ordered Sn₀.₅Si₀.₂₅Ge₀.₂₅O₂ (Immm), neutral oxygen vacancy defect (VO) (next to 1 Ge and 2 Sn), 24-atom supercell; LAK (remark: doubtful); theoretical largest gap near E_F 0.945 eV